crystal; space group; functional; DOS near E_F (about ±0.4 eV) [states/eV per atom]
C2Hf3N; No. 12; vdW-DF-C09; 0.193